Crystal, Space group, System, Functional, Remark, Result, experiment
AgClF, Pmmn, -, r2SCAN+rVV10, -, V/N 20 Å3/atom, -
BaFe7La, R-3m, -, GGA-PBE, -, maximum on-site magnetic moment 2.58 Bohr magnetons; volume magnetization μ_0M 1.24 T; abs(P(E_F)) 62 %; energetic preference for ferromagnetism over the lowest-lying alternative ordering 48 meV per magnetic atom, -
F6MnRu, R-3, -, r²SCAN, -, ΔE_f -2.4 eV per atom, -
Ruddlesden–Popper O7Sr3Ti2, -, -, r2SCANh, -, net spin moment 0.0 μB per atom, -
B2Os2ScW, P-62m, -, r²SCAN, -, D_calc 14.41 g cm⁻³; decomposition energy ΔE_d (compound minus competing phases) -77 meV per atom; energy of cohesion 7.35 eV per atom; total density of states (TDOS) at E_F 0.25 per eV per atom, -
CdF5Fe, Immm, -, r²SCAN, -, D_calc 4.32 g cm⁻³; decomposition energy ΔE_d (compound minus competing phases) 42 meV per atom; energy of cohesion 3.97 eV per atom, -
K2Fe2Cr3O9, P-3m1, element: K, r2SCAN+U, -, average binding energy of interstitial K 1.86 eV per atom; average open-circuit voltage (OCV) for K insertion 1.86 V; relative volume change on filling with potassium 0.1 %; energy above competing phases after full K insertion 16 meV per atom; magnitude of the volume change per added K atom 0.1 Å³, -
Cr2O7V2, P-1, -, r2SCAN+U, -, net spin moment 0.7 μB per atom, -
NbPb3S6, P-31c, -, r²SCAN, -, D_calc 5.71 g cm⁻³; decomposition energy ΔE_d (compound minus competing phases) 120 meV per atom; energy of cohesion 3.92 eV per atom; total density of states (TDOS) at E_F 0.57 per eV per atom, -
BMgRh, F-43m, -, r²SCAN, -, V/N 14 Å3/atom, -
In4LaNi, Cmcm, -, GGA-PBE, -, net spin moment 0.0 μB per atom, -
antiperovskite Mn3NNi, Pm-3m, -, r2SCAN+rVV10, -, theoretical band gap 0.0 eV, -
CsF3, R-3m, -, r2SCAN+rVV10, -, bulk modulus K 26 GPa, -
alpha-Cd3O6Te, -, -, r2SCAN+rVV10, -, V/N 12 Å3/atom, -
KCrF6, R-3, -, r2SCAN+U fit to orders, -, magnon bandwidth from energy mapping 2 meV; Curie-Weiss temperature from energy mapping 2 K; D_sw (energy-mapping method) 4 meV Å², -
BrI2Rb3, Immm, -, r2SCAN+rVV10, -, D_calc 3.57 g cm⁻³; decomposition energy ΔE_d (compound minus competing phases) 8 meV per atom; energy of cohesion 2.94 eV per atom, -
AcLiSe2, P3m1, -, HSE06, -, theoretical smallest direct gap 3.71 eV, -
BrIMg, I4_122, -, r²SCAN, -, ΔE_f -1.4 eV per atom, -
C6CoCs2CuN6, Fm-3m, -, r2SCAN+rVV10, -, D_calc 3.23 g cm⁻³; decomposition energy ΔE_d (compound minus competing phases) 146 meV per atom; energy of cohesion 5.42 eV per atom, -
CsCuTe, Cmcm, -, r²SCAN, -, r2SCAN high-frequency relative permittivity 4.22, -
AgAuLa, C2/m, -, r²SCAN, -, V/N 24 Å3/atom, -
PbSnS2, P21/m, -, r²SCAN, -, net spin moment 0.0 μB per atom, -
CuMnO5P, C2/c, -, r²SCAN, the magnetic order is undecided, maximum on-site magnetic moment 3.30 Bohr magnetons; volume magnetization μ_0M 0.40 T; energetic preference for ferromagnetism over the lowest-lying alternative ordering -29 meV per magnetic atom, -
LiSbSe2, C2/c, -, r2SCAN+rVV10, -, V/N 24 Å3/atom, -
Hf3Mn2O8, C2/m, -, GGA-PBE, -, net spin moment 0.0 μB per atom, -
RhBe, Pm-3m, -, r²SCAN, -, D_calc 8.80 g cm⁻³; energy of cohesion 5.25 eV per atom; total density of states (TDOS) at E_F 0.616 per eV per atom, density = 9.036 g/cm³ (X-ray density)
Cs4BiSbCl12, R-3m, -, r2SCAN+rVV10, -, theoretical band gap 0.5 eV, -
B2CrF2O3, Cmc2_1, -, r2SCAN+rVV10, -, D_calc 3.44 g cm⁻³; decomposition energy ΔE_d (compound minus competing phases) 42 meV per atom; energy of cohesion 5.97 eV per atom, -
BaGeO3, Cmcm, -, HSE06, -, net spin moment 0.0 μB per atom, -
Au2EuSi2, I4/mmm, -, GGA-PBE, -, net spin moment 0.0 μB per atom, -
K4Tc2NCl9, P4/mmm, -, r2SCAN+rVV10, -, theoretical smallest direct gap 1.34 eV, -
Fe7O10, C2/m, -, r²SCAN, -, theoretical band gap 0.0 eV, -